formula  space group  method  remark  magnetic moment per atom [μ_B/atom]  lab value
cesium iron vanadium sulfide (Cs2FeVS4)  No. 22  r2SCAN+rVV10  -  0.00  -
indium tungsten oxide (In4WO5)  No. 14  DFT (r2SCAN)  the magnetic order is undecided  0.03  -
Cu-Ni-In compound Cu2NiIn  No. 160  DFT (r2SCAN)  -  0.00  -
tetrairon nitride  No. 166  DFT (r2SCAN)  the magnetic order is undecided  2.21  Fe4N (Pm-3m): saturation moment per atom 1.8 μB (approximate, magnetometer)
Fe-Co-Ga compound FeCo4Ga  No. 12  DFT (r2SCAN)  -  1.64  -
Zr2SiSe6  No. 164  r2SCAN+rVV10  -  0.00  -
indium aluminum arsenide (InAl3As4)  No. 215  DFT (r2SCAN)  -  0.00  -
lanthanum copper silicide (LaCu5Si)  No. 189  DFT (r2SCAN)  -  0.00  -
ruthenium tungsten oxide (Ru2WO6)  No. 150  DFT (r2SCAN)  -  0.22  -
hafnium titanium nitride (Hf2TiN4)  No. 194  DFT (r2SCAN)  -  0.00  -
Rh2WO6  P42/mnm  r2SCANh  -  0.00  -
sodium vanadium oxide (NaV4O8)  No. 82  r2SCAN+U  -  0.38  -